Calculated properties

Compound  Symmetry  Case  Functional  Remark  Result
α-Al2O3  R-3c  Hf on Al's site next to Hf on Al's site, in its lowest form at each charge  r²SCAN  not checked against measurements  relaxation volume (charge +1, Fermi level at the valence band top) 21.1 Å³; relaxation volume (charge +1, Fermi level at the conduction band bottom) 29.1 Å³
alpha-quartz SiO2  P3221  Mg on Si's site next to interstitial Na, in its lowest form at each charge  r²SCAN  not checked against measurements  relaxation volume (charge -1, Fermi level at the valence band top) 33.0 Å³; relaxation volume (charge -1, Fermi level at the conduction band bottom) 18.1 Å³; slope of the formation energy with tensile biaxial strain in the (001) plane (charge -1, Fermi level at the valence band top) -181 meV/%; slope of the formation energy with tensile strain under uniaxial stress along [100] (charge -1, Fermi level at the valence band top, minimum over orientations) -126 meV/%; slope of the formation energy with tensile strain under uniaxial stress along [100] (charge -1, Fermi level at the valence band top, maximum over orientations) -45 meV/%
AlV2C  P6_3/mmc, No. 194  O interstitial migration, top of the 3D migration barrier, 6-fold V-coordinated O, host C off-lattice  r²SCAN  rough, from a coarse k-mesh  relaxation volume 8.0 Å³
baddeleyite-type HfO2  -  defect pair of F at an interstitial site and Hf-site Ba (F_i–Ba_Hf), lowest-energy configuration for each charge state  HSE  not checked against measurements  relaxation volume (charge -1, Fermi level at the valence band top) 18.5 Å³; relaxation volume (charge -1, Fermi level at the conduction band bottom) 18.4 Å³; slope of the formation energy with tensile biaxial strain in the (001) plane (charge -1, Fermi level at the valence band top) -470 meV/%; slope of the formation energy with tensile strain under uniaxial stress along [100] (charge -1, Fermi level at the valence band top) -126 meV/%
rhombohedral perovskite AlLaO3  -  Al-site Fe (FeAl), lowest-energy configuration for each charge state  HSE  rough, as the host's stress is far from linear; not checked against measurements  relaxation volume (charge -1, Fermi level at the valence band top) 11.0 Å³; relaxation volume (charge -1, Fermi level at the conduction band bottom) 12.5 Å³
hafnon (HfSiO4)  -  defect pair of H at an interstitial site and Si-site Al (H_i–Al_Si), lowest-energy configuration for each charge state  HSE  not checked against measurements  relaxation volume (charge +1, Fermi level at the valence band top) 6.2 Å³; relaxation volume (charge +1, Fermi level at the conduction band bottom) 10.1 Å³
Ta4N5  I4/m  F migration by the interstitial mechanism, on the way F takes a site of N and pushes that atom out, at the highest saddle for diffusion along [001], F next to 2 Ta and 2 N  r²SCAN  rough, from a coarse k-mesh  relaxation volume 18.0 Å³
wurtzite ZnO  P63mc  N on O's site next to interstitial Zn, in its lowest form at each charge  HSEsol  not checked against measurements  relaxation volume (charge +2, Fermi level at the valence band top) 15.9 Å³; relaxation volume (charge +2, Fermi level at the conduction band bottom) 20.5 Å³; slope of the formation energy with tensile biaxial strain in the (001) plane (charge +2, Fermi level at the valence band top) -204 meV/%; slope of the formation energy with tensile strain under uniaxial stress along [100] (charge +2, Fermi level at the valence band top, minimum over orientations) -74 meV/%; slope of the formation energy with tensile strain under uniaxial stress along [100] (charge +2, Fermi level at the valence band top, maximum over orientations) -46 meV/%
CuAu-I ordered GaInAs2  P-4m2, No. 115  Ga-site Be (BeGa), chemically ordered alloy, most stable configuration at every charge state  HSE  not checked against measurements  relaxation volume (charge -1, Fermi level at the valence band top) -14.5 Å³; relaxation volume (charge -1, Fermi level at the conduction band bottom) -31.2 Å³; slope of the formation energy with tensile biaxial strain in the (001) plane (charge -1, Fermi level at the valence band top) 96 meV/%; slope of the formation energy with tensile strain under uniaxial stress along [100] of the tetragonal cell (charge -1, Fermi level at the valence band top) 47 meV/%
TiCo  Pm-3m, No. 221  one C atom captured by the Co monovacancy, 2 Co and 4 Ti around the carbon atom  r²SCAN  run without spin, though r2SCAN and PBEsol would make the crystal ferromagnetic; rough, from a coarse k-mesh  relaxation volume 7.8 Å³
tetragonal rutile SnO2  -  defect pair of Sn-site Ta and Sn-site Ga (TaSn–GaSn), lowest-energy configuration for each charge state  DD-r²SCAN  not checked against measurements  relaxation volume (charge 0) -6.2 Å³; slope of the formation energy with tensile biaxial strain in the (001) plane (charge 0) 75 meV/%; slope of the formation energy with tensile strain under uniaxial stress along [100] (charge 0) 15 meV/%
ZB GaAs  -  defect pair of As-site Si and a Ga-on-As antisite defect (SiAs–GaAs), lowest-energy configuration for each charge state  r²SCAN  -  relaxation volume (charge -1, Fermi level at the valence band top) 3.5 Å³; relaxation volume (charge -1, Fermi level at the conduction band bottom) -14.2 Å³; slope of the formation energy with tensile biaxial strain in the (001) plane (charge -1, Fermi level at the valence band top, minimum over orientations) -44 meV/%; slope of the formation energy with tensile biaxial strain in the (001) plane (charge -1, Fermi level at the valence band top, maximum over orientations) 34 meV/%; slope of the formation energy with tensile strain under uniaxial stress along [110] (charge -1, Fermi level at the valence band top, minimum over orientations) -44 meV/%; slope of the formation energy with tensile strain under uniaxial stress along [110] (charge -1, Fermi level at the valence band top, maximum over orientations) 76 meV/%